{"formula": "PtCoFe (11-20) surface", "sg": "#187", "case": "4.1 Å film", "xc": "SevenNet-l3i5 (machine-learned potential)", "surface energy σ [J m-2]": 1.9}
{"formula": "FeMn2 (001) surface", "sg": "#15", "case": "5.9 Å film", "xc": "r2SCAN", "remark": "doubtful", "surface energy σ [J m-2]": 3.2}
{"formula": "AlNaSe2 (100) surface", "sg": "#140", "case": "7.5 Å film", "xc": "r2SCAN+D3(BJ)-ATM", "surface energy σ [J m-2]": 0.3}
{"formula": "CrMo (110) surface", "sg": "#227", "case": "8.5 Å film", "xc": "r2SCAN", "surface energy σ [J m-2]": 3.1}
{"formula": "NiZn2Al6", "sg": "P-62m", "case": "(10-10) surface, 6.0 Å film", "xc": "r2SCAN", "surface energy σ [J m-2]": 1.0}
{"formula": "VTi3C3 (001) surface", "sg": "#63", "case": "4.3 Å film", "xc": "LDA", "remark": "doubtful: it includes the strain energy of another functional's geometry", "surface energy σ [J m-2]": 2.2}
{"formula": "ordered MgSe0.5Te0.5 (11-20) surface", "sg": "#160", "case": "6.6 Å film", "xc": "PBEsol", "surface energy σ [J m-2]": 0.4}
{"formula": "Al2Au2Sr (100) surface", "sg": "#139", "case": "4.3 Å film", "xc": "MACE-MPA-0 (machine-learned potential)", "surface energy σ [J m-2]": 0.9}
{"formula": "Ru2GeSi", "sg": "Fm-3m", "case": "(110) surface, 8.4 Å film", "xc": "HSE06", "remark": "doubtful: it includes the strain energy of another functional's geometry", "surface energy σ [J m-2]": 1.7}
{"formula": "AgAl", "sg": "P4/mmm", "case": "(100) surface, 10.0 Å film", "xc": "r2SCAN+SOC", "remark": "doubtful: it includes the strain energy of another functional's geometry", "surface energy σ [J m-2]": 1.0}
{"formula": "Y6AsSb5", "sg": "C2/m", "case": "(010) surface, 12.8 Å film", "xc": "PBEsol", "surface energy σ [J m-2]": 1.1}
{"formula": "Zr6CO2 (10-10) surface", "sg": "#162", "case": "14.6 Å film", "xc": "HSE06", "remark": "doubtful: it includes the strain energy of another functional's geometry", "surface energy σ [J m-2]": 1.6}
{"formula": "Pt4BaSi4 (100) surface", "sg": "#87", "case": "16.9 Å film", "xc": "LDA", "remark": "doubtful: it includes the strain energy of another functional's geometry", "surface energy σ [J m-2]": 1.4}
{"formula": "GaBiTeO6 (11-20) surface", "sg": "#149", "case": "10.4 Å film", "xc": "LDA", "remark": "doubtful: it includes the strain energy of another functional's geometry", "surface energy σ [J m-2]": 1.3}
{"formula": "Y3InS", "sg": "Cmcm", "case": "(100) surface, 7.8 Å film", "xc": "HSE06", "remark": "doubtful: it includes the strain energy of another functional's geometry", "surface energy σ [J m-2]": 1.2}
{"formula": "BaPt2InSn", "sg": "P21/m", "case": "(010) surface, 7.0 Å film", "xc": "HSE06", "remark": "doubtful: it includes the strain energy of another functional's geometry", "surface energy σ [J m-2]": 0.8}
{"formula": "MoHfSb4 (010) surface", "sg": "#8", "case": "7.2 Å film", "xc": "r2SCAN", "surface energy σ [J m-2]": 1.2}
{"formula": "Be2SrPAs (100) surface", "sg": "#107", "case": "7.4 Å film", "xc": "PBEsol", "remark": "doubtful: the cells may differ in a second way, such as a distortion that only some of them made, so their differences needn't come from the stated change", "surface energy σ [J m-2]": 0.8}
{"formula": "ordered Hg0.75Zn0.25Se (100) surface", "sg": "#121", "case": "6.0 Å film", "xc": "GAM", "remark": "doubtful: it includes the strain energy of another functional's geometry", "surface energy σ [J m-2]": 0.4}
{"formula": "CoAu2AgIn", "sg": "P3m1", "case": "(11-20) surface, 8.7 Å film", "xc": "PET-OMat-S (machine-learned potential)", "remark": "doubtful: the cells may differ in a second way, such as a distortion that only some of them made, so their differences needn't come from the stated change", "surface energy σ [J m-2]": 0.8}
{"formula": "Ni3Sb (100) surface", "sg": "#139", "case": "7.3 Å film", "xc": "HSE06", "remark": "doubtful: it includes the strain energy of another functional's geometry", "surface energy σ [J m-2]": 1.9}
{"formula": "La2PdNiCu", "sg": "P21/m", "case": "(010) surface, 14.5 Å film", "xc": "HSE06", "remark": "doubtful: it includes the strain energy of another functional's geometry", "surface energy σ [J m-2]": 1.1}
{"formula": "SnRhIrLaP (100) surface", "sg": "#129", "case": "6.2 Å film", "xc": "HSE12", "remark": "doubtful: it includes the strain energy of another functional's geometry", "surface energy σ [J m-2]": 1.2}
{"formula": "hcp Al", "sg": "P63/mmc", "case": "(10-11) surface, 15.3 Å film", "experiment": "Al (fcc, Fm-3m): mean surface energy = 1.169 J/m² (polycrystal, ultrasonic measurement)", "xc": "rev-vdW-DF2", "remark": "doubtful: it includes the strain energy of another functional's geometry", "surface energy σ [J m-2]": 1.0}